DFT results

sodalite-type Mg4P6N12S, 600 K
functional: DFT (r2SCAN)
κ-weighted median phonon speed: 4.7 km s⁻¹

La2O2(CO3) in C2/c, 300 K
functional: DFT (r2SCAN)
median mean free path of heat-carrying phonons: 35 nm
median τ_ph (heat carriers): 11 ps

BaIr2Al3 in Cmcm, Ir-193 Moessbauer spectrometry
functional: DFT (r2SCAN)
quadrupole splitting (QS) at the Ir site: -4.98 mm/s
electric field gradient V_zz at Ir: -32.3 ×10²¹ V/m²
quadrupole asymmetry parameter for iridium: 0.02

Ti3MoIr2 in P4/mmm
functional: DFT (r2SCAN)
Ir quadrupolar coupling magnitude: 385 MHz
max. NQR freq. (Ir): 193 MHz